We ran RPBE//rev-vdW-DF2 on *CNH2 → *CNH + *H on Al3Ta(110) (Al-terminated) (remark: not checked against measurements) and found that its ΔE_r (each adsorbed species calculated separately) is 0.38 eV. We ran r2SCAN+rVV10 on the reaction HfCl4 → HfCl3* + Cl* at a full inhibitor layer of ethanol (bound by EtOH → C2H5O* + ½ H2; 6.7 per nm²), less one molecule per cell, on clean W(110) (cell footprint 1.48 nm²) (remark: not checked against measurements; the inhibitors move aside, over an unknown barrier; the reference layer relaxed to a lower form) and found that its adsorbed-product state energy with respect to the isolated reactants is -1.87 eV. We ran rev-vdW-DF2//r2SCAN+rVV10 on the reaction MoO2Cl2 → MoO2Cl* + Cl* at a full inhibitor layer of (diethylamino)trimethylsilane (bound by SiMe3(NEt2) → C4H10N* + SiC3H9*; 1.3 per nm²), less one molecule per cell, on clean Mo(110) (cell footprint 1.54 nm²) (remark: not checked against measurements) and found that its adsorbed-product state energy with respect to the isolated reactants is -5.26 eV. We ran optB88-vdW//r2SCAN+rVV10 on the reaction thiophene → C4H3S* + H* (by C-H scission, with the H going to the surface's N) on bare TiN(100) (1.16 nm² cell) (remark: not checked against measurements; its electronic state is in doubt) and found that its adsorbed-product state energy with respect to the isolated reactants is 0.20 eV. When the reaction O-H* + Hf(NEtMe)4 → O-Hf(NEtMe)3* + HNEtMe (Hf(NEtMe)4 = tetrakis(ethylmethylamido)hafnium) at a full inhibitor layer of (dimethylamino)trimethylsilane (bound by SiMe3(NMe2) + H* → SiC3H9* + C2H7N; 2.8 per nm²) on a-SiO2 with a surface OH coverage of 4.1 per nm² (cell footprint 1.45 nm²) is calculated with rev-vdW-DF2//r2SCAN+rVV10 (remark: not checked against measurements; one patch of a glass that a learned potential made; the slab has a lower form), the adsorbed-product state energy with respect to the isolated reactants is 1.07 eV. When the reaction CH3* + H* → CH4(g) (recombinative desorption) at two neighbouring top atoms (Ga-CH3 and Ga-H) on H-terminated In0.25Ga0.75N(0001) apart from the reaction site (fractional H surface coverage 0.75, slab supercell with 1.11 nm² surface area per side) is calculated with rev-vdW-DF2//r2SCAN+rVV10 (remark: not checked against measurements; one random arrangement of the alloy), the overall reaction energy, products separated is 1.66 eV, the ΔE(ads. products), pre-desorption reaction energy is 1.49 eV and the energy of desorption of the gaseous product is 0.18 eV. When the reaction Rh(EtCp)(chd)* → Rh(EtCp)* + chd* on Rh(211) (chd: 1,3-cyclohexadiene) is calculated with r2SCAN+rVV10//rev-vdW-DF2 (remark: this method puts whole depositions too far uphill; the slab's lower magnetic state isn't used), the ΔE_r (each adsorbed species calculated separately) is -1.86 eV. When the reaction Mo(NMe2)4 → Mo(NMe2)3* + NMe2* (with further changes of bonds; Mo(NMe2)4 = tetrakis(dimethylamido)molybdenum) on hydroxylated monoclinic ZrO2(-111) with 4.5 bridging OH nm⁻² (cell footprint 1.33 nm²) is calculated with optB88-vdW//r2SCAN+rVV10 (remark: not checked against measurements; other bonds change too), the adsorbed-product state energy with respect to the isolated reactants is -3.13 eV. When the reaction SiCl2I2* → SiCl2I* + I* on Si-terminated ZrSi2(021) (axes c < a < b) is calculated with optB88-vdW//rev-vdW-DF2 (remark: not checked against measurements), the ΔE_r (each adsorbed species calculated separately) is -1.75 eV. We ran rev-vdW-DF2//r2SCAN+rVV10 on the reaction Ge2H6 → GeH3* + GeH3* on adsorbate-free Ge(100) with p(2×2) dimer buckling (cell footprint 1.28 nm²) (remark: not checked against measurements; other bonds change too) and found that its adsorbed-product state energy with respect to the isolated reactants is -0.34 eV. When the reaction AlH(CH3)2Br* + TiBr3* → Ti(CH3)Br3* + AlH(CH3)Br* on Al-terminated γ-TiAl(110) is calculated with RPBE//rev-vdW-DF2 (remark: this method puts whole depositions too far uphill; a bond is so stretched that an adsorbate may be little more than its pieces; may include the slab's own magnetism), the ΔE_r (each adsorbed species calculated separately) is -0.34 eV. We ran rev-vdW-DF2//r2SCAN+rVV10 on the reaction O-H* + O-SiH2(NHtBu)* → (O)2SiH2* + tBuNH2 (later ligand exchange; following O-H* + SiH2(NHtBu)2 → O-SiH2(NHtBu)* + tBuNH2; the grafted Si is bonded to one O of the surface) on OH-terminated amorphous InGaZnO4 (6.9 OH/nm²) (cell cross-section 1.16 nm² parallel to the surface) (remark: not checked against measurements; may be largely strain; one patch of a glass that a learned potential made; other bonds change too) and found that its overall reaction energy, products separated is 1.17 eV and its energy of desorption of the gaseous product is 0.61 eV. We ran PBE0-D3(BJ) on r2SCAN+rVV10 geometries on the reaction Si-Si + HF → Si-F + H-Si of one molecule with one Si-Si bond in hydrogenated amorphous silicon carbide (SiC:H) with 42% H (modelled as Si40C44H60) (at one 2.48 Å bond picked as typical, with the attacked Si bonded to 3 C and 1 Si, and the leaving Si to 3 C and 1 Si at angles of 99°, 107° and 110° to the bond) (remark: the same calculation in r2SCAN+rVV10 missed its lab check on reaction energies; the glass is a bond-switching model) and found that its overall reaction energy from the free gas molecule and guest-free glass to the product (negative if downhill) is 0.26 eV. We ran r2SCAN+rVV10 on the etch step (*O)(*Si)(*SiH)SiH + F2(g) → (*O)(*Si)SiHF + *SiHF (F2 breaking the Si-Si dimer bond; O inserted in one of its back bonds) on Si(100)-(2×1):H with one H on each dimer atom (simulation cell with a 1.18 nm² cross-section parallel to the surface) (remark: not checked against measurements) and found that its product energy with respect to the separated reactants is -8.37 eV and its minimum ΔE_rxn over the sites sampled (separated reactants → product) is -8.45 eV. We ran rev-vdW-DF2 on the reaction Ru(C2H5)* → Ru(C2H4)* + H* on Ru(10-11) (remark: this method puts whole depositions too far uphill) and found that its ΔE_r (each adsorbed species calculated separately) is -0.32 eV. When the reaction HfCl4 → HfCl2* + Cl* + Cl* (in which further bonds part too) on clean Ta(110) (cell footprint 1.23 nm²) is calculated with rev-vdW-DF2//r2SCAN+rVV10 (remark: not checked against measurements; other bonds change too), the ΔE, separated reactants → adsorbed products, annealed surface is -3.05 eV. When the reaction COH* → OH* + C* on Si-terminated Mo5Si3(110) is calculated with r2SCAN+rVV10//rev-vdW-DF2 (remark: not checked against measurements), the ΔE_r (each adsorbed species calculated separately) is -0.37 eV. When Ni(CH3N(CH3)CH2C(CH3)O)* → Ni* + CH3N(CH3)CH2C(CH3)O* on the Si-terminated NiSi2(111) surface is calculated with r2SCAN+rVV10//rev-vdW-DF2 (remark: this method puts whole depositions too far uphill), the ΔE_r (each adsorbed species calculated separately) is 0.06 eV. We ran rev-vdW-DF2//r2SCAN+rVV10 on the reaction C11H19O2* + H* → Hthd at a full inhibitor layer of 2,2,6,6-tetramethyl-3,5-heptanedione (enol) (bound by Hthd + NH2* → C11H19O2* + NH3; 1.7 per nm²) on amorphous Si3N4 with 4.3 NH2 and 4.3 NH per 100 Å² of surface (cell footprint 1.16 nm²) (remark: r2SCAN+rVV10 missed its lab check on layers' densities and losses; its edge-sharing tetrahedra may be unusually reactive; one patch of a glass that a learned potential made; the slab has a lower form) and found that its reaction energy after desorption of the gaseous product is 3.60 eV. We ran rev-vdW-DF2//r2SCAN+rVV10 on the ligand transfer F* + In(CH3)3 → CH3* + InF(CH3)2, which hands CH3 to a top Hf atom (originally bonded to 5 F and 1 O) on a-HfO2 surface, F surface density 6.7 nm⁻² (simulation cell with a 1.19 nm² cross-section parallel to the surface) (remark: not checked against measurements; one patch of a glass that a learned potential made; the ligand ends on another atom; the surface is metastable, as it has a lower form) and found that its overall reaction energy, separated reactants to separated products is 1.20 eV and its ΔE_des of the gaseous product is 1.47 eV. We ran optB88-vdW//r2SCAN+rVV10 on the reaction O-[C4H12NSi]* + Hf(NMe2)4 → O-Hf(NMe2)3* + [C4H12NSi]NMe2 (Hf(NMe2)4 = tetrakis(dimethylamido)hafnium) at a full inhibitor layer of bis(dimethylamino)dimethylsilane (bound by SiMe2(NMe2)2 + H* → SiC4H12N* + C2H7N; 3.1 per nm²), less one molecule per cell, on a-Ta2O5 with a surface OH coverage of 4.7 per nm² (cell footprint 1.27 nm²) (remark: not checked against measurements; one patch of a glass that a learned potential made; other bonds change too; the slab has a lower form) and found that its adsorbed-product state energy with respect to the isolated reactants is -0.06 eV and its overall reaction energy, separated reactants to separated products is -0.47 eV. We ran r2SCAN+rVV10 on the reaction [C2H5O]* + Hf(NMe2)4 → NMe2* + [C2H5O]Hf(NMe2)3 (Hf(NMe2)4 = tetrakis(dimethylamido)hafnium) at a full inhibitor layer of ethanol (bound by EtOH + OH* → C2H5O* + H2O; 4.1 per nm²), less one molecule per cell, on a-TiO2 with a surface OH coverage of 4.1 per nm² (cell footprint 1.46 nm²) (remark: not checked against measurements; one patch of a glass that a learned potential made) and found that its overall reaction energy, separated reactants to separated products is 0.02 eV. When hfac* → CF3C(O)CC(CF3)O* + H* on the Ir(111) surface (hfac: hexafluoroacetylacetonate) is calculated with r2SCAN+rVV10//rev-vdW-DF2 (remark: not checked against measurements), the ΔE_r (each adsorbed species calculated separately) is -0.07 eV. We ran RPBE//rev-vdW-DF2 on CH3N* dissociation to CH2N* + H* over the Ru/Si-terminated CsCl-type RuSi(110) slab (remark: not checked against measurements) and found that its ΔE_r (each adsorbed species calculated separately) is 0.36 eV.